DFT-r2SCAN gives SiNF (space group Pca21) a formation energy with respect to competing phases of -28 meV/atom.
DFT-r2SCAN gives Hf2Ti5Al13 (space group Pmmm) a formation energy with respect to competing phases of 22 meV/atom and a Fermi-level density of states of 0.38 per eV per atom.
DFT-PBE predicts that La3Bi (space group Pm-3m) has a formation energy with respect to competing phases of 45 meV/atom.
DFT-r2SCAN predicts that Ba4Al2Hf2O11 (space group P63/mmc) has a formation energy with respect to competing phases of 40 meV/atom.